First-principles data

Calculations on RuAl (space group #221) ((001)[100] shear loading, all other σ_ij = 0) with r²SCAN (remark: past the first instability in r2SCAN) yield a ρv² of the slowest elastic wave under 17.5% shear strain of 55.8 GPa, a ρv² of the slowest elastic wave under 21% shear strain of 39.3 GPa and a ρv² of the slowest elastic wave under 24.5% shear strain of 22.1 GPa.
Calculations on In on Si's site next to interstitial O in diamond cubic Si (space group Fd-3m) (charge 0, spin 1/2, about Cs symmetry, nucleus: Si with 1 O at 1.64 Å and 3 Si at 2.33 to 2.35 Å, 3.18 Å from the atom with the most spin) with DD-PBE0 on HSE06 geometries (remark: the isotropic part lacks core polarization) yield a ²⁹Si a_iso of -16.0 MHz and a ²⁹Si anisotropic HFCC A_aniso (A∥ = A_iso + 2A_aniso) of -1.85 MHz.
With RPBE//rev-vdW-DF2, we obtain for the reaction cyclo[CCCHCHCHCH]* → CCHCHCHCHC* on Si-terminated TiSi(210) (axes b < c < a) (remark: not checked against measurements) a reaction energy relative to isolated adsorbed species, without coadsorbate interactions of 0.34 eV.
With r²SCAN, we obtain for Ag substituting for Al at the Σ3 (112)[1-10] symmetric tilt grain boundary in NiAl with the CsCl structure (on an Al site at a distance of 3.6 Å from the grain boundary plane, 1 solute atom per 0.80 nm² of boundary) (remark: not checked against measurements) an energy of the segregated solute minus that of the solute on a substitutional site in bulk NiAl of 0.00 eV.
Calculations on an O vacancy holding one H (charge 0; as H on metal; the missing O was bonded to 2 Ga and 1 Zn; nearest metals Ga at 1.7 Å, Zn at 1.9 Å, Ga at 1.9 Å, Ga at 2.9 Å and Zn at 3.5 Å) in amorphous indium gallium zinc oxide with an atomic ratio of In:Ga:Zn = 1:3:2 with HSE06 on r2SCAN geometries (remark: not checked against measurements; a learned potential made the glass; this form is never the stable one in HSE06) yield a standard deviation σ of the entire In, Ga and H hyperfine pattern in ESR of 96.2 mT, a standard deviation of the full EPR spectrum due to In, Ga and H hyperfine splittings excluding the largest-contributing nucleus of 20.7 mT and a spin participation ratio (as a fraction of a cell of about 170 atoms) of 0.037.
With r²SCAN, we obtain for W on In's site next to a vacancy of In in InGaZnO4 (space group P2/m) (with its cations ordered, in its lowest form at each charge) (remark: the supercell may bias an open shell's anisotropy; not checked against measurements) a lowest eigenvalue of the elastic dipole tensor in charge state +1, with the Fermi level at the VBM (positive for lattice expansion) of -8.9 eV, an intermediate principal component of the defect elastic dipole in charge state +1, Fermi energy at the valence-band maximum, positive for a defect that expands the host of -5.0 eV and a P_max(q = +1, E_F = E_VBM), largest eigenvalue of the elastic dipole tensor (positive = expansion) of 6.9 eV.
Calculations on a slab model of the orthorhombic Pca21 HfO2 (110) surface (free-standing, 8 cation layers) (bulk P along [001], H2O surface density of 3 per 36 Å² on each of the two faces) with r2SCAN on r2SCAN+rVV10 geometries (remark: the same calculation in r2SCAN+rVV10 missed its lab check) yield a γ_surf (mean of both faces, relative to the crystal and free H2O at 0 K) of -0.37 J m-2 and a binding energy per adsorbed H2O relative to the pristine film (negative for favorable binding) of -1.667 eV.
With DD-PBE0 on HSE06 geometries, we obtain for a H interstitial defect adjacent to Si-site P in 4H-SiC (4H polytype, charge +1, spin 1/2, on the hexagonal site of Si, about C3v symmetry, nucleus: P with 1 H at 1.75 Å and 3 C at 1.77 Å, part of the defect and with the most spin) (remark: this charge is never the stable one) an atomic spin population (Voronoi partitioning) of 0.392 electrons.
With PBE0-D3(BJ)//ωB97X-D3(BJ), we obtain for gaseous SiH3(OMe) (name: methoxysilane) (remark: not checked against measurements) an ionization energy without geometry relaxation of 10.42 eV and an adiabatic IP of 9.92 eV.
With HSE06 (partly with r2SCAN force constants) + T-matrix and Boltzmann transport, we obtain for Si-site Ca in zinc-blende GeSi (ordered cell, q = 0, Ca relaxed off-site, n_def = 1e20 cm⁻³) (remark: the same calculation in r2SCAN missed its lab check; rough, as its electronic state depends on the k-points; the real, disordered material conducts heat much less well; rough, as it relaxed to another structure than r2SCAN's; that move may be an artifact of one k-point; rough, as its distortion may be an artifact of one k-point) a phonon thermal conductivity at 300 K with mean free paths limited to 20 nm by boundary scattering of 6.16 W/(m K), a phonon thermal conductivity at 300 K with mean free paths limited to 100 nm by boundary scattering of 10.2 W/(m K) and a phonon thermal conductivity at 300 K with mean free paths limited to 1000 nm by boundary scattering of 14.4 W/(m K).
With r²SCAN, we obtain for a Zn atom (bonded to 3 O; to 4 O without the defect; 2.77 Å from the defect) at an O vacancy (charge +2; the missing O was bonded to 2 Ga and 2 Zn; nearest metals Ga at 1.8 Å, Ga at 2.4 Å, Zn at 2.5 Å, Zn at 2.8 Å and Zn at 2.8 Å) in Ga-Zn-O in the amorphous phase (Ga:Zn at. ratio 1:1) (remark: not checked against measurements; a learned potential made the glass; includes a lasting rearrangement of the glass; without the cell's charged background, about 0.2 eV higher per unit of positive charge; with the core hole its sign may differ) a Zn 1s BE shift (initial state only) vs. mean Zn BE of the defect-free film of 0.73 eV and a Zn 1s BE shift (initial state only, same atom, defective minus pristine) of 0.38 eV.
With binary-encounter-Bethe (BEB) theory on Hartree-Fock orbitals with an ωB97M-V threshold, we obtain for gaseous Ni(OH)2 (name: dihydroxonickel) (remark: not checked against measurements; Hartree-Fock's electronic state may differ from DFT's) a total electron ionization (EI) cross-section maximum of 6.44 Å² and an electron kinetic energy at the ionisation cross-section peak (E_peak) of 104 eV.